Simulation summary

Q: What does DFT-r2SCAN give for an O atom (bonded to 3 Ga; 3.94 Å from the defect) at interstitial H (charge -1; as H on metal; nearest metals Zn at 1.8 Å, In at 1.9 Å, Ga at 2.6 Å, Zn at 2.7 Å and Ga at 3.4 Å) in low-density a-InGaZnO4 (ρ = 5.53 g/cm³) (remark: not checked against measurements; a learned potential made the glass; usually not the lowest form at this charge; without the cell's charged background, about 0.2 eV higher per unit of positive charge; with the core hole its sign may differ)?
A: The initial-state O 1s core-level shift (CLS) from the mean O binding energy in the defect-free film is 0.75 eV and the initial-state oxygen 1s core-electron binding energy minus that of the same atom without the defect is -0.01 eV.